Within DFT (PBE), Pb3Ti2SnO9 (Cm) (-1% axial strain in the [001] direction) is found to have a maximum distance from Ti to its first-shell neighbors of 1.742 Å and an avg. transverse strain εT of 0.139 %. Ti3Mn3InSb (Amm2) was studied in DFT (PBEsol) (remark: doubtful), where its maximum distance from Ti to its first-shell neighbors equals 3.166 Å. ordered Zr0.25Ti0.75Si (Pm) (-3% axial strain in the [010] direction) was studied in DFT (PBE), where its maximum distance from Ti to its first-shell neighbors equals 2.909 Å and its avg. transverse strain εT equals 0.950 %. Within DFT-LDA, ordered PbTi0.5Hf0.5O3 (Pmm2) (-2% equibiaxial strain in (001)) is found to have a maximum distance from Ti to its first-shell neighbors of 1.985 Å and a strain perpendicular to the (001) plane of 3.077 %. Within DFT (PBEsol), TiIrSi2 (P21/m) (+2.25% axial strain in the [001] direction) is found to have a maximum distance from Ti to its first-shell neighbors of 2.658 Å and an avg. transverse strain εT of -0.761 %. Within DFT (PBEsol), TiSiO4 (Cmmm) (-0.75% equibiaxial strain in (010)) is found to have a maximum distance from Ti to its first-shell neighbors of 1.994 Å and a strain perpendicular to the (010) plane of 0.147 %. Within DFT (PBEsol), TiSi (Cmmm) is found to have a maximum distance from Ti to its first-shell neighbors of 2.792 Å. TiVSi4 (P2/c) (+1% axial strain in the [100] direction) was studied in r2SCAN meta-GGA, where its maximum distance from Ti to its first-shell neighbors equals 2.755 Å and its avg. transverse strain εT equals -0.259 %. Within DFT (PBEsol), Zr2Ti2NbN5 (Immm) (at 8 GPa) is found to have a maximum distance from Ti to its first-shell neighbors of 2.185 Å and a volumetric change of -2.606 %. Within DFT (PBEsol), TiO2 (Pnma) (-1.5% biaxial strain in the (001) plane) is found to have a maximum distance from Ti to its first-shell neighbors of 1.995 Å. WTiSi2 (Pmc21) (+2% equibiaxial strain in (001)) was studied in DFT (PBEsol), where its maximum distance from Ti to its first-shell neighbors equals 2.609 Å and its strain perpendicular to the (001) plane equals -1.862 %. ordered Hf0.5Ti0.5O2 (Pmmn) was studied in DFT (PBE), where its maximum distance from Ti to its first-shell neighbors equals 1.967 Å. Within DFT (PBE), Ti3NiSi4 (Pmm2) (at 16 GPa) is found to have a maximum distance from Ti to its first-shell neighbors of 2.658 Å and a volumetric change of -12.54 %. orthorhombic La2Ti2O7 (Cmc21) (+2% equibiaxial strain in (001)) was studied in r2SCAN meta-GGA, where its maximum distance from Ti to its first-shell neighbors equals 2.184 Å. CuHfTiBi3 (Pmm2) was studied in DFT (PBEsol), where its maximum distance from Ti to its first-shell neighbors equals 3.026 Å. Within DFT (PBE), CaPbTi2O5S (Amm2) (at 5 GPa) is found to have a maximum distance from Ti to its first-shell neighbors of 1.933 Å and a volumetric change of -5.353 %. Within r2SCAN meta-GGA, Ti3Cu2Al (Pmmn) is found to have a maximum distance from Ti to its first-shell neighbors of 3.067 Å. TiVSi2 (Immm) (+1% axial strain in the [001] direction) was studied in DFT (PBEsol), where its maximum distance from Ti to its first-shell neighbors equals 2.805 Å and its avg. transverse strain εT equals -0.482 %. Within DFT (PBE), ordered Zr0.5Ti0.5Si (Pmn21) (+3% axial strain in the [100] direction) is found to have a maximum distance from Ti to its first-shell neighbors of 2.759 Å and an avg. transverse strain εT of -0.825 %. Within DFT (PBEsol), La2ZrTiO7 (Cmc21) (+2% uniaxial strain along [100]) is found to have a maximum distance from Ti to its first-shell neighbors of 2.065 Å and an avg. transverse strain εT of -0.603 %. TiCuAl4 (Amm2) was studied in DFT (PBE), where its maximum distance from Ti to its first-shell neighbors equals 2.866 Å. Within DFT (PBEsol), Sr3SnTi2O9 (Cmmm) (+1.6% equibiaxial strain in (001)) is found to have a maximum distance from Ti to its first-shell neighbors of 1.994 Å and a strain perpendicular to the (001) plane of -0.904 %. Within DFT-LDA, Ti2IrPtSi4 (Pm) (+1.5% equibiaxial strain in (100)) is found to have a maximum distance from Ti to its first-shell neighbors of 3.123 Å and a strain perpendicular to the (100) plane of -1.306 %. Within DFT (PBEsol), TiTaSi4 (C2/m) (-0.5% equibiaxial strain in (001)) is found to have a maximum distance from Ti to its first-shell neighbors of 2.812 Å and a strain perpendicular to the (001) plane of 0.396 %.